Computed values

Compound, Space group, Case, Method, Remark, Result
aqueous-phase Si–Sb bond cleavage of SiF3–SbH2 by the OH⁻ anion (cluster model of Si doped with Sb), -, "3 added explicit waters, c(etchant) = 1 mol/L, along the associative path", ωB97M-V/C-PCM//B3LYP-D4, "this method missed its lab check; no saddle was found, so a constrained structure stands in for it", "Gibbs energy of the first transition state relative to the separated reactants (Si-O forms and H transfer, 25 °C) 38.3 kJ/mol"
a shorted capacitor of wurtzite ZnO (0001) between Hf-ended HfN(111) electrodes, -, "8 cation planes thick, rock-salt HfN strained to fit the film, single domain", PBEsol with a finer k-mesh on r2SCAN+rVV10 geometries, "the same calculation in HSE06 missed its lab check; an interface reacted; sensitive to the k-mesh; a band edge is near the Fermi level in r2SCAN+rVV10, so carriers may spill into the film", electron barrier (interface that the polarization points away from) -0.51 eV; electron barrier (interface that the polarization points toward) -0.44 eV; hole barrier (interface that the polarization points away from) 1.22 eV; hole barrier (interface that the polarization points toward) 1.15 eV
monoclinic ZrO2, P2_1/c, "complex of a lanthanum-for-zirconium substitution and a titanium-for-zirconium substitution, lowest-energy configuration for each charge state", r²SCAN, not checked against measurements, "lowest principal value of the elastic dipole (positive if it expands the crystal) (charge -1, Fermi level at the valence band top) 4.6 eV; middle principal value of the elastic dipole (positive if it expands the crystal) (charge -1, Fermi level at the valence band top) 10.7 eV; highest principal value of the elastic dipole (positive if it expands the crystal) (charge -1, Fermi level at the valence band top) 22.5 eV"
PtSi, Pnma, "free-standing 1.17 nm diameter [100] nanowire, 40 atoms per repeat, as Pt20Si20, 300 K, current along the wire", r²SCAN, not checked against measurements; partly reconstructed from the ideal cut, ballistic conductance (Fermi level shifted by -0.2 eV) 4.92 G₀; ballistic conductance (Fermi level shifted by -0.1 eV) 3.75 G₀; ballistic conductance (Fermi level shifted by +0.1 eV) 5.01 G₀; ballistic conductance (Fermi level shifted by +0.2 eV) 4.11 G₀
adsorbed MoBr4 on Si-terminated Mo3Si(110) carrying 17.7 pre-adsorbed Mo per nm², -, supercell area of 1.35 nm², rev-vdW-DF2, an adsorbed state may be short-lived; it may split as it lands, net Bader charge on the adsorbate -1.46 e; work function change on adsorption -0.02 eV; highest harmonic wavenumber of the adsorbate 227 cm-1
IrO2, P42/mnm, "He trapped at a vacancy of O, He next to 5 O and 2 Ir, including the vacancy's formation, He taken from He gas, removed O referred to the pure element", r²SCAN, not checked against measurements, solution energy (without zero-point energy) 5.49 eV; solution energy (with zero-point energy) 5.59 eV
amorphous InGaZnO_x (In/Ga/Zn molar ratio 4/1/1), -, "In atom (with a share of the trapped electrons; neighbours O at 2.14, 2.15, 2.19 and 2.23 Å; nearest metal In at 2.87 Å; 2.23 Å from the defect) at an O vacancy (charge 0; the missing O was bonded to 3 In and 1 Zn; nearest metals In at 1.9 Å, In at 2.2 Å, Zn at 2.5 Å, In at 2.6 Å and Ga at 3.2 Å)", r²SCAN, "such values missed their lab check, which had only other elements; a learned potential made the glass", quadrupole coupling C_Q of ¹¹⁵In 226 MHz; field-gradient asymmetry η 0.74
"1T-TiS2 monolayer, free-standing, with one top-side S point vacancy and one Nb atom", -, -, rev-vdW-DF2 on r2SCAN+rVV10 geometries, the same calculation in r2SCAN+rVV10 missed its lab check; a lower state that displaces an atom of the sheet isn't counted; a site away from the opening is lower, "binding energy (at its deepest site, against the free atom, positive if bound) 6.21 eV; energy relative to an adatom on the pristine sheet (at its deepest site) 0.13 eV"
ordered Hf0.5Zr0.5O2, Pc, "complex of a lanthanum-for-hafnium substitution and an oxygen vacancy defect, polar orthorhombic phase, Hf and Zr in alternate (001) planes, charge -2, spin 1/2, on the O site with 2 Hf and 1 Zr at a mean 2.11 Å, about C1 symmetry, nucleus: Zr with 7 O at 2.04 to 2.33 Å, 6.19 Å from the atom with the most spin", HSE, "hardly checked against measurements for such a metal; much of the isotropic part may be the PAW potential's error; the isotropic part is numerically unsure by about 3 MHz; the orbital term is left out, and may be large; the isotropic part lacks core polarization", principal ⁹¹Zr hyperfine value (smallest in size) 0.63 MHz; principal ⁹¹Zr hyperfine value (middle in size) 8.46 MHz; principal ⁹¹Zr hyperfine value (largest in size) 12.3 MHz
Zn2SiO4 glass, -, "reaction Si-O + H2 → Si-H + H-O of one molecule with one Si-O bond, at the bond with the lowest TS energy found", r2SCAN on r2SCAN+rVV10 geometries, "barely checked against measurements; a learned potential made the glass; probably about 0.2 eV too low, to judge by coupled cluster on molecules; the search is unsure in glasses with a metal; reducing the cations instead may be far more favourable; a higher saddle may lie on the way; includes the molecule's move from another atom, where it may react more easily", activation barrier (from the molecule's lowest state beside the bond) 1.23 eV
In-Zn-O in the amorphous phase (In:Zn at. ratio 1:2), -, "O atom (neighbours Zn at 1.94 Å (which has 4 O), Zn at 1.97 Å (4 O), Zn at 2.00 Å (4 O), In at 2.24 Å (6 O)), quenched structure 5, no defects, broadening of 1 eV, energy axis shifted so the ZnO peak matches experiment", r2SCAN with a full core hole, not checked against measurements; a learned potential made the glass, peak cross-section of the O K-edge absorption (1st of 2 peaks) 1.05 Mb; peak cross-section of the O K-edge absorption (2nd of 2 peaks) 0.47 Mb
OH-terminated amorphous Al2O3 (7.2 OH nm⁻²), -, "surface Al atom (bonded to 4 O, and to N of the adsorbate; 1.8 Å below the adsorbate-free surface's top heavy atom) beside intact adsorbed Zr(NMe2)4, adsorption density 0.45 nm⁻²", HSE06 ΔSCF on r2SCAN+rVV10 geometries, "its lab check passed, but had no case like this; one small patch, and a learned potential made the glass; the surface is metastable, as it has a lower form; its calibration, in a metal, may not carry over; at best metastable, as a reacted form is lower", "core-level Al 2p3/2 binding energy (from the vacuum level of the adsorbate-free surface, calibrated to one measured line) 79.37 eV"
amorphous InGaZnO_x (In/Ga/Zn molar ratio 2/3/1), -, "O atom (bonded to 1 In and 2 Ga; 3.88 Å from the defect) at an O vacancy (charge +2; the missing O was bonded to 4 In; nearest metals In at 2.0 Å, In at 2.3 Å, In at 2.3 Å, In at 2.4 Å and Ga at 3.8 Å)", LAK on r2SCAN geometries, such values missed their lab check; a learned potential made the glass; includes a lasting rearrangement of the glass, quadrupole coupling C_Q of ¹⁷O 5.06 MHz
clean GaN(10-10) surface, -, "C atom (bonded to 3 H and In; C-In 2.24 Å; one of 2 alike) of intact adsorbed InMe3, adsorption density 1.01 nm⁻²", PBEsol ΔSCF on r2SCAN+rVV10 geometries, "not checked against measurements; at best metastable, as a reacted form is lower", core-level C 1s binding-energy shift (relative to C bonded to 3 H and In in gaseous InMe3) -1.22 eV
clean Cu(111), -, "O atom (in Cl2MoO; bonded to Mo) of the adsorbed product of the step MoO2Cl2 → MoOCl2* + O*, adsorption density 1.14 nm⁻²", RPBE ΔSCF on r2SCAN+rVV10 geometries, "its lab check passed, but had no case like this; not fully relaxed in its magnetic state; the product may have lower forms", "core-level O 1s binding energy (from the Fermi level, calibrated to one measured line) 530.43 eV"
the reaction cyclo[C(CH2CH3)CH2CH2CHCH]* → EtCpH* + H* on Al-terminated NiAl(100), -, EtCpH: 1-ethylcyclopentadiene, harmonic transition-state theory on r2SCAN+rVV10//rev-vdW-DF2, "the same calculation in rev-vdW-DF2 missed its lab check on barriers; the barrier may be too low, as DFT didn't follow the whole path", "log10 of the forward rate constant in s⁻¹ (200 °C) 4.7; log10 of the forward rate constant in s⁻¹ (300 °C) 6.2; log10 of the forward rate constant in s⁻¹ (400 °C) 7.3; log10 of the backward rate constant in s⁻¹ (300 °C, per site at unit coverages) 1.4"